Computed values

Mn2MoO6 (space group P-1) by r2SCAN+U -> crystallographic density Dx 5.11 g/cm3, formation energy with respect to competing phases 23 meV/atom
BaSrY2S5 (space group Pnma) by the learned potential PET-MAD, at its own relaxed structure and not DFT's -> MLIP-relaxed volume 28.00 Å^3/atom, formation energy from a machine learning potential at its own optimized geometries -2.449 eV/atom, ML-potential decomposition energy (negative if stable, all structures relaxed with the same potential) 56 meV/atom
MnTe (space group F-43m), (110) surface by r2SCAN+rVV10 -> surface formation energy 0.51 J m-2
RuNF2 (space group Pmma) by r2SCAN+rVV10 -> magnetization M 0.00 μB per atom
TiTaCr (space group C2/c) by r²SCAN -> magnetization M 0.00 μB per atom
BiTiOsO6 (space group P21) by HSE06 -> maximum magnetic moment on an individual atom 1.31 μB, Js 0.00 T, FM stabilisation energy against the most favourable competing order -54 meV per magnetic atom
Bi4Fe2O9 (space group P1) by r2SCAN+rVV10 -> bulk modulus B 65 GPa
Al10Ge2O19 (space group Cmc21) by r²SCAN -> volume 11.2 Å^3/atom